{"compound": "C on S's site beside a vacancy of S in the same plane in free-standing monolayer 2H-WS2", "method": "r²SCAN+rVV10", "remark": "such values missed their lab check", "ε(2-/-) − Ev [eV]": 2.31, "Ec − ε(2-/-) [eV]": -0.34, "(-1/-2) transition level referenced to vacuum [eV]": -3.64}
{"compound": "HfZrO4", "space_group": "P-1", "system": "Cr atom occupying a Hf lattice site (CrHf), alloy with ordered site occupancies", "method": "DD-RSH-CAM", "remark": "less sure for a partly filled d or f shell; a charge may not be stable; this method missed its lab check", "ε(0/+) − Ev [eV]": 1.46, "Ec − ε(0/+) [eV]": 5.06, "ε(-/0) − Ev [eV]": 1.46, "Ec − ε(-/0) [eV]": 5.06}
{"compound": "GaP", "system": "Ge atom occupying a P lattice site (GeP), charge-state-specific ground-state geometry", "method": "r²SCAN", "remark": "not checked against measurements", "ε(-/0) − Ev [eV]": 0.11, "pressure coefficient of the (0/-1) transition level relative to the valence band maximum [meV/GPa]": -2, "pressure dependence of the (0/-1) level depth below EC, d(EC − ET)/dP [meV/GPa]": -17, "measured": "GaP (zincblende, F-43m): defect level above the valence band 0.265 eV (for Ge, acceptor, P site)"}
{"compound": "4H-SiC", "system": "S atom occupying a Si lattice site (SSi), charge-state-specific ground-state geometry", "method": "HSE", "remark": "the same atoms are lower as another defect; not checked against measurements", "ε(0/+) − Ev [eV]": 2.13, "pressure coefficient of the (+1/0) transition level relative to the valence band maximum [meV/GPa]": 13, "pressure dependence of the (+1/0) level depth below EC, d(EC − ET)/dP [meV/GPa]": -11, "measured": "SiC (4H, P63mc): defect level below the conduction band 410 meV (for S, donor, cubic site (assignment uncertain), Hall effect)"}
{"compound": "Ge", "system": "P–P defect pair (PGe–PGe), charge-state-specific ground-state geometry", "method": "HSE", "remark": "the pair may not be bound", "ε(+/2+) − Ev [eV]": 0.19, "pressure coefficient of the (+2/+1) transition level relative to the valence band maximum [meV/GPa]": 8, "pressure dependence of the (+2/+1) level depth below EC, d(EC − ET)/dP [meV/GPa]": 42}
{"compound": "MgAl2O4 spinel", "system": "Co atom occupying a Mg lattice site (CoMg)", "method": "HSE", "remark": "less sure for a partly filled d or f shell; a charge may not be stable; the host's gap may be too narrow; this method missed its lab check", "ε(+/2+) − Ev [eV]": 0.27, "Ec − ε(+/2+) [eV]": 6.91}
{"compound": "single C-for-N substitution in a free-standing monolayer of beta-ZrNCl", "method": "dielectric-dependent range-separated hybrid r²SCAN", "remark": "such values missed their lab check", "ε(+/2+) − Ev [eV]": 1.26, "Ec − ε(+/2+) [eV]": 2.62, "(+2/+1) transition level referenced to vacuum [eV]": -6.71, "ε(-/+) − Ev [eV]": 1.91, "Ec − ε(-/+) [eV]": 1.97, "(+1/-1) transition level referenced to vacuum [eV]": -6.06}
{"compound": "rutile GeO2", "space_group": "P42/mnm", "system": "As on Ge's site next to F on O's site, in its lowest form at each charge", "method": "HSE", "remark": "the pair may not be bound; its two charges lie on unlike sites or axes; not checked against measurements", "ε(0/2+) − Ev [eV]": 2.76, "pressure coefficient of the (+2/0) transition level relative to the valence band maximum [meV/GPa]": 25, "pressure dependence of the (+2/0) level depth below EC, d(EC − ET)/dP [meV/GPa]": 28}
{"compound": "AlAs", "system": "As-on-Al antisite defect (AsAl), charge-state-specific ground-state geometry", "method": "r²SCAN", "remark": "not checked against measurements", "ε(0/+) − Ev [eV]": 0.85, "pressure coefficient of the (+1/0) transition level relative to the valence band maximum [meV/GPa]": 20, "pressure dependence of the (+1/0) level depth below EC, d(EC − ET)/dP [meV/GPa]": -40}
{"compound": "beta-Si3N4", "space_group": "P6_3/m", "system": "Se atom occupying a N lattice site (SeN), Wyckoff 2c, CN = 3 (Si), d_avg = 1.73 Å", "method": "r²SCAN with HSE06 band edges", "remark": "the host's gap may be too narrow; this method missed its lab check", "ε(+/2+) − Ev [eV]": 0.53, "Ec − ε(+/2+) [eV]": 5.24, "ε(-/+) − Ev [eV]": 3.79, "Ec − ε(-/+) [eV]": 1.97}
{"compound": "GaN", "system": "B–N defect pair (B_Ga–N_i), charge-state-specific ground-state geometry", "method": "DD-r²SCAN", "remark": "not checked against measurements", "ε(0/+) − Ev [eV]": 1.70, "pressure coefficient of the (+1/0) transition level relative to the valence band maximum [meV/GPa]": -8, "pressure dependence of the (+1/0) level depth below EC, d(EC − ET)/dP [meV/GPa]": 46}
{"compound": "F adatom on freestanding monolayer 1T-ZrS2", "method": "r²SCAN+rVV10", "remark": "depends on the cell's size; the carrier is lower when delocalised; the same atoms are lower as another defect; such values missed their lab check", "ε(+/2+) − Ev [eV]": -0.77, "Ec − ε(+/2+) [eV]": 2.31, "(+2/+1) transition level referenced to vacuum [eV]": -7.57}
{"compound": "monoclinic HfO2", "space_group": "P21/c", "system": "Cu on Hf's site, net spin 1 μB at charge 0 and 2 μB at charge -1, in a metastable form at charge -1", "method": "HSE", "remark": "the same atoms are lower as another defect", "ε(-/0) − Ev [eV]": 1.24, "Ec − ε(-/0) [eV]": 4.48}
{"compound": "cassiterite (SnO2)", "system": "Al atom occupying a Sn lattice site (AlSn), charge-state-specific ground-state geometry", "method": "HSEsol", "remark": "not checked against measurements", "ε(0/+) − Ev [eV]": 0.18, "pressure coefficient of the (+1/0) transition level relative to the valence band maximum [meV/GPa]": -9, "pressure dependence of the (+1/0) level depth below EC, d(EC − ET)/dP [meV/GPa]": 62}
{"compound": "α-Al2O3", "space_group": "R-3c", "system": "Co on Al's site, in its lowest form at each charge", "method": "HSE", "remark": "not checked against measurements", "ε(-/0) − Ev [eV]": 3.23, "pressure coefficient of the (0/-1) transition level relative to the valence band maximum [meV/GPa]": 37, "pressure dependence of the (0/-1) level depth below EC, d(EC − ET)/dP [meV/GPa]": 15}
{"compound": "ScAl7N8", "space_group": "Cm", "system": "Sb atom occupying an Al lattice site (SbAl), ordered alloy, Wyckoff position 2a, coordinated by 4 N at an average distance of 1.91 Å", "method": "DD-RSH-CAM", "ε(0/2+) − Ev [eV]": 3.57, "Ec − ε(0/2+) [eV]": 2.45}